DFT results

Bi<sub>2</sub>AuAlSe<sub>5</sub> in P3m1, no. 156, keeping the Y<sub>2</sub>AuAlSe<sub>5</sub> lattice
functional: LDA
theoretical bandgap energy: 0.00 eV